Relaxed structures from a DFT study of Ni on B's site at the perfect screw dislocation in BN (F-43m)

They can include metastable forms and reference structures, such as a clean host or a free molecule. Learned potentials proposed many of the starting structures, and made any amorphous part.

The defect in the perfect supercell (B287N288Ni, charge -3), relaxed in r2SCAN:
576
Lattice="13.2641 -12.5055 0 13.2641 12.5055 0 0 0 10.2107" pbc="T T T"
N 13.258 -10.94 0.001
B 14.728 -10.423 0
N 14.725 -8.862 0.001
N 10.312 -8.846 0.001
B 11.783 -8.333 0
B 16.2 -8.34 -0.001
N 7.367 -6.763 0
N 11.781 -6.769 0.001
N 16.188 -6.784 0.003
B 13.256 -6.253 0
B 8.839 -6.246 0
N 8.839 -4.682 0
N 13.251 -4.69 0.001
N 17.626 -4.699 0.022
B 5.893 -4.162 -0.001
B 10.313 -4.164 0
B 14.731 -4.174 0.001
N 5.894 -2.6 0
N 10.314 -2.603 0
N 14.733 -2.609 0
N 23.584 -2.602 0.008
B 2.94 -2.083 -0.001
B 7.367 -2.077 0
B 11.792 -2.084 0
N 2.943 -0.521 0
N 7.368 -0.518 0
N 11.793 -0.524 -0.001
N 16.213 -0.522 0
N 20.621 -0.464 0.023
N 25.055 -0.515 0.001
B 4.416 0.004 0
B 8.843 0.007 -0.001
B 13.27 -0.003 -0.001
B 26.517 -0.003 0
N 4.415 1.561 0
N 8.845 1.562 0
N 13.271 1.558 -0.001
N 17.688 1.569 0
N 22.106 1.588 0.003
B 5.893 2.092 0
B 10.322 2.088 -0.001
B 14.745 2.081 -0.001
B 19.162 2.092 0.001
B 23.576 2.092 -0.001
N 5.889 3.641 0.001
N 10.327 3.637 0.002
N 14.746 3.644 0
N 19.159 3.66 0.001
B 7.37 4.186 0.001
B 11.794 4.169 0.001
B 16.215 4.168 0
B 20.631 4.177 0
N 7.366 5.724 0.008
N 11.804 5.722 0.003
N 16.217 5.732 -0.001
B 8.858 6.274 0.013
B 13.264 6.25 0.001
B 17.685 6.257 0
N 13.277 7.81 0.002
N 17.688 7.821 -0.001
B 10.3 8.314 0.013
B 14.734 8.334 -0.001
N 14.738 9.899 0
B 11.772 10.412 0.001
N 8.975 7.721 0.209
B 12.519 -10.422 1.276
N 12.518 -8.855 1.277
N 16.94 -8.861 1.277
B 9.575 -8.331 1.277
B 13.992 -8.338 1.277
N 9.574 -6.765 1.277
N 13.987 -6.776 1.278
N 18.413 -6.78 1.277
B 15.465 -6.256 1.277
B 6.63 -6.246 1.276
B 11.047 -6.249 1.277
N 6.631 -4.682 1.276
N 11.046 -4.686 1.277
N 15.45 -4.694 1.284
N 19.895 -4.704 1.279
B 8.103 -4.162 1.276
B 12.522 -4.168 1.277
B 16.934 -4.179 1.277
B 21.402 -4.193 1.262
N 3.685 -2.603 1.276
N 8.104 -2.6 1.276
N 12.524 -2.607 1.276
N 16.942 -2.608 1.278
N 21.381 -2.602 1.279
B 5.154 -2.079 1.276
B 9.579 -2.079 1.276
B 14.004 -2.088 1.276
B 18.435 -2.094 1.264
B 22.841 -2.095 1.27
N 0.735 -0.521 1.277
N 5.156 -0.519 1.276
N 9.581 -0.521 1.276
N 14.004 -0.525 1.276
N 18.422 -0.515 1.278
N 22.844 -0.512 1.277
B 2.203 0 1.276
B 6.63 0.007 1.276
B 11.058 0 1.276
B 15.483 -0.005 1.275
B 19.9 0.015 1.277
B 24.309 -0.004 1.273
N 2.204 1.563 1.277
N 6.631 1.562 1.277
N 11.061 1.556 1.276
N 15.48 1.561 1.276
N 19.892 1.587 1.284
N 24.314 1.57 1.277
B 3.679 2.087 1.276
B 8.108 2.091 1.276
B 12.534 2.081 1.276
B 16.955 2.082 1.276
B 21.368 2.092 1.277
N 8.111 3.639 1.279
N 12.539 3.638 1.277
N 16.953 3.65 1.276
N 21.367 3.662 1.278
B 5.158 4.174 1.273
B 9.594 4.16 1.288
B 14.007 4.165 1.276
B 18.423 4.174 1.277
N 9.609 5.681 1.306
N 14.013 5.726 1.277
N 18.424 5.739 1.276
B 11.064 6.245 1.286
B 6.64 6.256 1.27
B 15.478 6.252 1.276
N 11.11 7.804 1.306
N 15.483 7.815 1.276
B 12.539 8.326 1.288
B 16.947 8.34 1.276
N 12.535 9.898 1.279
B 13.994 10.418 1.276
B 17.688 -6.253 2.549
B 19.173 -4.182 2.543
N 19.163 -2.61 2.55
B 20.648 -2.095 2.543
B 22.105 -0.005 2.549
N 13.258 -10.941 2.553
B 14.73 -10.421 2.552
N 10.31 -8.851 2.553
N 14.729 -8.859 2.553
B 11.783 -8.336 2.553
B 16.207 -8.336 2.552
N 7.366 -6.764 2.553
N 11.781 -6.771 2.553
N 16.202 -6.777 2.553
B 13.256 -6.253 2.553
B 8.838 -6.247 2.553
N 8.838 -4.683 2.553
N 13.252 -4.69 2.555
N 17.677 -4.695 2.554
B 5.893 -4.162 2.552
B 10.312 -4.165 2.553
B 14.732 -4.173 2.554
N 5.894 -2.6 2.552
N 10.314 -2.603 2.552
N 14.734 -2.608 2.554
N 23.589 -2.611 2.555
B 2.944 -2.082 2.553
B 7.367 -2.077 2.552
B 11.791 -2.084 2.552
B 16.219 -2.091 2.551
N 2.946 -0.519 2.553
N 7.368 -0.519 2.553
N 11.793 -0.526 2.552
N 16.213 -0.523 2.553
N 20.634 -0.513 2.554
N 25.054 -0.521 2.553
B 4.417 0.005 2.552
B 8.844 0.004 2.553
B 13.27 -0.004 2.552
B 17.694 -0.006 2.551
B 26.52 -0.003 2.552
N 4.418 1.564 2.553
N 8.847 1.558 2.553
N 13.272 1.556 2.552
N 17.687 1.567 2.554
N 22.105 1.572 2.553
B 5.895 2.091 2.552
B 10.325 2.079 2.555
B 14.745 2.08 2.552
B 19.161 2.091 2.554
B 23.575 2.084 2.552
N 5.894 3.645 2.553
N 10.333 3.623 2.559
N 14.747 3.643 2.552
N 19.158 3.66 2.555
B 7.376 4.173 2.551
B 11.802 4.16 2.555
B 16.217 4.168 2.552
B 20.631 4.175 2.553
N 7.376 5.723 2.555
N 11.814 5.715 2.559
N 16.22 5.732 2.552
B 8.861 6.245 2.556
B 13.275 6.246 2.555
B 17.687 6.257 2.552
N 8.857 7.804 2.591
N 13.292 7.81 2.559
N 17.689 7.821 2.552
B 10.328 8.32 2.556
B 14.745 8.334 2.555
N 14.743 9.9 2.553
B 11.786 10.411 2.551
B 12.519 -10.423 3.829
N 12.519 -8.856 3.829
N 16.943 -8.86 3.829
B 9.574 -8.334 3.829
B 13.994 -8.337 3.829
N 9.573 -6.767 3.829
N 13.991 -6.775 3.829
N 18.42 -6.779 3.829
B 11.046 -6.25 3.829
B 15.472 -6.254 3.829
B 6.63 -6.245 3.829
N 6.631 -4.682 3.829
N 11.045 -4.686 3.829
N 15.465 -4.693 3.829
N 19.898 -4.697 3.829
B 8.102 -4.162 3.829
B 12.521 -4.169 3.829
B 16.954 -4.175 3.829
B 21.391 -4.185 3.829
N 3.687 -2.602 3.829
N 8.104 -2.601 3.829
N 12.524 -2.607 3.829
N 16.949 -2.609 3.829
N 21.376 -2.608 3.829
B 5.155 -2.078 3.829
B 9.579 -2.08 3.829
B 14.004 -2.088 3.829
B 18.436 -2.096 3.829
B 22.845 -2.098 3.829
N 0.735 -0.521 3.829
N 5.157 -0.518 3.829
N 9.581 -0.523 3.829
N 14.003 -0.525 3.829
N 18.425 -0.522 3.829
N 22.845 -0.519 3.829
B 2.204 0.001 3.829
B 6.631 0.007 3.829
B 11.059 -0.003 3.829
B 15.482 -0.005 3.829
B 19.903 -0.005 3.829
B 24.312 -0.006 3.829
N 11.063 1.549 3.829
N 2.205 1.563 3.829
N 6.632 1.563 3.829
N 15.48 1.561 3.829
N 19.896 1.572 3.829
N 24.313 1.567 3.829
B 3.68 2.088 3.829
B 8.11 2.088 3.829
B 12.536 2.078 3.829
B 16.954 2.082 3.829
B 21.368 2.085 3.829
N 8.113 3.639 3.829
N 12.543 3.634 3.829
N 16.953 3.65 3.829
N 21.367 3.657 3.829
B 5.16 4.173 3.829
B 9.593 4.161 3.829
B 14.011 4.163 3.829
B 18.423 4.175 3.829
N 9.599 5.71 3.829
N 14.019 5.723 3.829
N 18.423 5.74 3.829
B 11.068 6.242 3.829
B 6.644 6.253 3.829
B 15.482 6.251 3.829
N 11.079 7.804 3.829
N 15.49 7.815 3.829
B 12.538 8.327 3.829
B 16.951 8.34 3.829
N 12.535 9.896 3.829
B 13.998 10.418 3.829
N 13.258 -10.941 5.105
B 14.73 -10.421 5.105
N 10.311 -8.851 5.105
N 14.729 -8.859 5.105
B 11.783 -8.336 5.105
B 16.207 -8.336 5.106
N 7.366 -6.764 5.104
N 11.781 -6.771 5.104
N 16.202 -6.777 5.104
B 13.256 -6.253 5.104
B 17.688 -6.253 5.108
B 8.838 -6.247 5.105
N 8.838 -4.683 5.105
N 13.252 -4.69 5.103
N 17.677 -4.695 5.103
B 5.893 -4.162 5.105
B 10.312 -4.164 5.105
B 14.732 -4.173 5.103
B 19.173 -4.182 5.115
N 5.894 -2.6 5.105
N 10.314 -2.603 5.105
N 14.734 -2.608 5.104
N 19.163 -2.61 5.108
N 23.589 -2.611 5.102
B 2.944 -2.082 5.105
B 7.367 -2.077 5.105
B 11.791 -2.084 5.105
B 16.219 -2.091 5.106
B 20.648 -2.096 5.115
N 2.946 -0.519 5.105
N 7.368 -0.519 5.105
N 11.793 -0.526 5.106
N 16.213 -0.523 5.104
N 20.634 -0.513 5.103
N 25.054 -0.521 5.104
B 4.417 0.005 5.105
B 8.844 0.004 5.105
B 13.27 -0.004 5.106
B 17.694 -0.006 5.106
B 22.106 -0.005 5.108
B 26.52 -0.003 5.105
N 4.418 1.564 5.105
N 8.847 1.558 5.104
N 13.272 1.556 5.106
N 17.687 1.567 5.104
N 22.105 1.572 5.104
B 5.895 2.091 5.105
B 10.326 2.078 5.103
B 14.745 2.08 5.106
B 19.161 2.091 5.103
B 23.575 2.084 5.105
N 5.894 3.645 5.105
N 10.333 3.623 5.098
N 14.747 3.643 5.106
N 19.158 3.659 5.103
B 7.376 4.173 5.107
B 11.802 4.16 5.102
B 16.217 4.168 5.105
B 20.631 4.175 5.104
N 7.375 5.723 5.102
N 11.814 5.715 5.099
N 16.22 5.732 5.106
B 8.861 6.245 5.102
B 13.275 6.246 5.102
B 17.687 6.257 5.105
N 8.857 7.804 5.067
N 13.292 7.809 5.098
N 17.689 7.821 5.106
B 10.328 8.32 5.102
B 14.745 8.334 5.103
N 14.743 9.9 5.104
B 11.786 10.411 5.106
B 12.519 -10.422 6.382
N 12.518 -8.855 6.381
N 16.94 -8.861 6.381
B 9.575 -8.331 6.381
B 13.992 -8.338 6.381
N 9.574 -6.765 6.381
N 13.987 -6.776 6.38
N 18.413 -6.78 6.381
B 15.465 -6.256 6.381
B 6.63 -6.246 6.381
B 11.047 -6.249 6.381
N 6.631 -4.682 6.382
N 11.046 -4.686 6.381
N 15.45 -4.694 6.373
N 19.895 -4.704 6.378
B 8.103 -4.162 6.382
B 12.522 -4.168 6.381
B 16.934 -4.179 6.381
B 21.402 -4.193 6.396
N 3.685 -2.603 6.382
N 8.104 -2.6 6.382
N 12.524 -2.607 6.381
N 16.942 -2.608 6.379
N 21.381 -2.602 6.378
B 5.154 -2.079 6.382
B 9.579 -2.079 6.382
B 14.004 -2.088 6.382
B 18.435 -2.094 6.393
B 22.841 -2.095 6.388
N 0.735 -0.521 6.381
N 5.156 -0.519 6.381
N 9.581 -0.521 6.382
N 14.004 -0.525 6.382
N 18.422 -0.515 6.379
N 22.844 -0.512 6.381
B 2.203 0 6.381
B 6.63 0.007 6.381
B 11.058 0 6.382
B 15.483 -0.005 6.382
B 19.9 0.015 6.381
B 24.309 -0.004 6.384
N 2.204 1.563 6.381
N 6.631 1.562 6.381
N 11.061 1.556 6.382
N 15.48 1.561 6.382
N 19.892 1.587 6.373
N 24.314 1.57 6.381
B 3.679 2.087 6.382
B 8.108 2.091 6.381
B 12.534 2.081 6.382
B 16.955 2.082 6.382
B 21.368 2.092 6.381
N 8.111 3.639 6.378
N 12.539 3.638 6.381
N 16.953 3.65 6.381
N 21.367 3.662 6.38
B 5.158 4.174 6.384
B 9.594 4.16 6.37
B 14.007 4.165 6.382
B 18.423 4.174 6.381
N 9.609 5.681 6.351
N 14.013 5.726 6.381
N 18.424 5.739 6.381
B 11.064 6.245 6.372
B 6.64 6.256 6.388
B 15.478 6.252 6.382
N 11.109 7.804 6.351
N 15.483 7.815 6.382
B 12.538 8.326 6.37
B 16.948 8.34 6.382
N 12.535 9.898 6.378
B 13.994 10.418 6.381
N 8.974 7.721 7.449
N 17.626 -4.699 7.635
N 23.584 -2.602 7.649
N 20.621 -0.464 7.635
N 7.366 5.724 7.649
B 8.858 6.273 7.644
B 10.3 8.314 7.645
N 13.258 -10.94 7.657
B 14.728 -10.423 7.657
N 14.725 -8.862 7.657
N 10.312 -8.846 7.657
B 11.783 -8.333 7.657
B 16.2 -8.34 7.658
N 7.367 -6.763 7.657
N 11.781 -6.769 7.657
N 16.188 -6.784 7.655
B 13.256 -6.253 7.657
B 17.672 -6.257 7.661
B 8.839 -6.246 7.658
N 8.839 -4.682 7.658
N 13.251 -4.69 7.657
B 5.893 -4.162 7.658
B 10.313 -4.164 7.658
B 14.731 -4.174 7.657
B 19.162 -4.189 7.682
N 5.894 -2.6 7.658
N 10.314 -2.603 7.658
N 14.733 -2.609 7.657
N 19.151 -2.601 7.661
B 2.94 -2.083 7.658
B 7.367 -2.077 7.658
B 11.792 -2.084 7.658
B 16.219 -2.093 7.659
B 20.651 -2.083 7.683
N 2.943 -0.521 7.658
N 7.368 -0.518 7.658
N 11.793 -0.524 7.658
N 16.213 -0.522 7.658
N 25.055 -0.515 7.657
B 4.416 0.004 7.658
B 8.843 0.007 7.658
B 13.27 -0.003 7.658
B 17.696 -0.005 7.659
B 22.104 0.011 7.661
B 26.517 -0.003 7.658
N 4.415 1.561 7.657
N 8.845 1.562 7.658
N 13.271 1.558 7.658
N 17.688 1.569 7.657
N 22.106 1.588 7.655
B 5.893 2.092 7.658
B 10.322 2.088 7.658
B 14.745 2.081 7.658
B 19.162 2.092 7.657
B 23.576 2.092 7.658
N 5.889 3.641 7.657
N 10.327 3.637 7.656
N 14.746 3.644 7.658
N 19.159 3.66 7.657
B 7.37 4.186 7.657
B 11.794 4.169 7.657
B 16.215 4.168 7.658
B 20.631 4.177 7.657
N 11.804 5.722 7.654
N 16.217 5.732 7.658
B 13.264 6.25 7.657
B 17.685 6.257 7.658
N 13.277 7.81 7.656
N 17.688 7.821 7.658
B 14.734 8.334 7.658
N 14.738 9.899 7.658
B 11.772 10.412 7.656
B 12.52 -10.416 8.934
N 12.52 -8.851 8.934
N 16.928 -8.875 8.934
B 9.575 -8.329 8.934
B 13.992 -8.336 8.934
N 9.574 -6.764 8.934
N 13.986 -6.775 8.934
N 18.376 -6.82 8.934
B 15.463 -6.257 8.934
B 6.63 -6.245 8.934
B 11.047 -6.248 8.934
B 19.882 -6.229 8.934
N 19.641 -4.784 8.934
N 6.631 -4.682 8.934
N 11.046 -4.686 8.934
N 15.45 -4.695 8.934
B 8.103 -4.161 8.934
B 12.523 -4.168 8.934
B 16.939 -4.181 8.934
Ni 21.364 -4.166 8.935
N 3.684 -2.603 8.934
N 8.104 -2.6 8.934
N 12.524 -2.606 8.934
N 16.94 -2.61 8.934
N 21.371 -2.335 8.934
B 5.154 -2.078 8.934
B 9.579 -2.079 8.934
B 14.004 -2.088 8.934
B 18.434 -2.094 8.934
B 22.815 -2.082 8.934
N 0.732 -0.523 8.934
N 5.155 -0.518 8.934
N 9.58 -0.52 8.934
N 14.003 -0.524 8.934
N 18.423 -0.513 8.934
N 22.869 -0.464 8.934
B 2.2 -0.002 8.934
B 6.63 0.009 8.934
B 11.057 0.002 8.934
B 15.483 -0.005 8.934
B 19.903 0.011 8.934
B 24.313 0.016 8.934
N 2.2 1.558 8.934
N 6.63 1.564 8.934
N 11.06 1.558 8.934
N 15.48 1.562 8.934
N 19.893 1.588 8.934
N 24.322 1.585 8.934
B 3.673 2.082 8.934
B 8.107 2.097 8.934
B 12.533 2.084 8.934
B 16.955 2.083 8.934
B 21.369 2.095 8.934
N 8.108 3.648 8.934
N 12.537 3.641 8.934
N 16.953 3.651 8.934
N 21.367 3.664 8.934
B 5.139 4.164 8.934
B 9.586 4.183 8.934
B 14.005 4.167 8.934
B 18.423 4.174 8.934
N 9.597 5.722 8.934
N 14.01 5.727 8.934
N 18.423 5.739 8.934
B 11.051 6.254 8.934
B 15.475 6.252 8.934
N 11.067 7.801 8.934
N 15.481 7.815 8.934
B 12.514 8.326 8.934
B 16.946 8.34 8.934
N 12.525 9.896 8.934
B 13.987 10.416 8.934
B 17.672 -6.257 10.207
B 19.162 -4.189 10.186
N 19.151 -2.601 10.207
B 16.219 -2.093 10.209
B 20.651 -2.083 10.186
B 17.696 -0.005 10.209
B 22.104 0.011 10.207
